At the RPA@r2SCAN level, Mg2GaO4 (magnesium gallium oxide) (I4/mmm) shows a formation energy of -1.95 eV atom⁻¹.

According to PET-OMat-S (machine-learned potential), VReFe4 (F-43m) has a formation energy of -0.03 eV atom⁻¹.

According to PBEsol, MgZnSn2As4 (magnesium zinc tin arsenide) (Ama2) has a formation energy of -0.17 eV atom⁻¹.

According to HSE06, intermetallic WIr2Co (Amm2) (remark: doubtful) has a formation energy of -0.30 eV atom⁻¹.

According to LDA, CsNaInBi (R3m) has a formation energy of -0.27 eV atom⁻¹.

At the PBEsol level, Ba4TeSI2 (P-1) shows a formation energy of -1.76 eV atom⁻¹.

At the LAK level, TiO (titanium oxide) (Fm-3m) shows a formation energy of -2.42 eV atom⁻¹. In the lab, it shows a formation enthalpy of -519 kJ/mol (cubic, 298 K).

At the r²SCAN level, Pt5PdGe3 (platinum palladium germanide) (Amm2) shows a formation energy of -0.39 eV atom⁻¹.

At the HSE06 level, ScInBr6 (scandium indium bromide) (Fm-3m) shows a formation energy of -1.27 eV atom⁻¹.

At the PBEsol level, intermetallic NbMoTi6 (P4/mmm) shows a formation energy of 0.07 eV atom⁻¹.

At the PET-OMat-S (machine-learned potential) level, intermetallic Ta3Nb4Ru6 (R-3m) shows a formation energy of -0.20 eV atom⁻¹.

At the PBEsol level, SrMoWS6 (strontium molybdenum tungsten sulfide) (C2/c) shows a formation energy of -0.84 eV atom⁻¹.